Computed values

r²SCAN predicts that Ba6Au5 [Immm] has a spectral width of the indefinite-permittivity range of 0.00 eV and a mean ε2 over 800–2500 nm (interband only, no Drude term) of 21. r²SCAN predicts that monoclinic Ca₂Ir₂Zn₃In [Cm] has a spectral width of the indefinite-permittivity range of 0.00 eV and a mean ε2 over 800–2500 nm (interband only, no Drude term) of 37. r²SCAN gives orthorhombic CaScPt₂Ga₄ [Amm2] a spectral width of the indefinite-permittivity range of 0.00 eV and a mean ε2 over 800–2500 nm (interband only, no Drude term) of 27. r²SCAN gives rhombohedral LaPt₄Zn₂Al [R3̄m] a spectral width of the indefinite-permittivity range of 0.00 eV and a mean ε2 over 800–2500 nm (interband only, no Drude term) of 42. r²SCAN gives tetragonal Ca₂Ni₃AlGe₄ [P4̄m2] a spectral width of the indefinite-permittivity range of 0.00 eV and a mean ε2 over 800–2500 nm (interband only, no Drude term) of 30. r²SCAN gives monoclinic AgZnGa₄ [P2/c] a spectral width of the indefinite-permittivity range of 0.00 eV and a mean ε2 over 800–2500 nm (interband only, no Drude term) of 80. r²SCAN predicts that tetragonal Y₂Pd₂Ag [P4/mbm] has a spectral width of the indefinite-permittivity range of 0.00 eV and a mean ε2 over 800–2500 nm (interband only, no Drude term) of 38. r²SCAN gives hexagonal Mg₆PtIn₂ [P6̄2m] a spectral width of the indefinite-permittivity range of 0.00 eV and a mean ε2 over 800–2500 nm (interband only, no Drude term) of 55. r²SCAN predicts that tetragonal Y₂PtGa [P4/mmm] has a spectral width of the indefinite-permittivity range of 0.00 eV and a mean ε2 over 800–2500 nm (interband only, no Drude term) of 25. r²SCAN gives ScMg4Pd5 [P4/mmm] a spectral width of the indefinite-permittivity range of 0.00 eV and a mean ε2 over 800–2500 nm (interband only, no Drude term) of 22. r²SCAN gives rhombohedral TiPd₄Al₃ [R3̄m] a spectral width of the indefinite-permittivity range of 0.00 eV and a mean ε2 over 800–2500 nm (interband only, no Drude term) of 39. r²SCAN gives orthorhombic CaLa₃Zn₂ [Pmc2₁] a spectral width of the indefinite-permittivity range of 0.00 eV and a mean ε2 over 800–2500 nm (interband only, no Drude term) of 43. r²SCAN predicts that Sr2Pt4ZnSb3 [P-4m2] has a spectral width of the indefinite-permittivity range of 0.00 eV and a mean ε2 over 800–2500 nm (interband only, no Drude term) of 21. r²SCAN predicts that hexagonal Fe₃Sn₂Ge [P6/mmm] has a spectral width of the indefinite-permittivity range of 0.00 eV and a mean ε2 over 800–2500 nm (interband only, no Drude term) of 41. r²SCAN gives hexagonal ZrCuZn [P6̄m2] a spectral width of the indefinite-permittivity range of 0.00 eV and a mean ε2 over 800–2500 nm (interband only, no Drude term) of 37. r²SCAN predicts that trigonal MgNi₂Ga₂ [P3̄m1] has a spectral width of the indefinite-permittivity range of 0.00 eV and a mean ε2 over 800–2500 nm (interband only, no Drude term) of 18.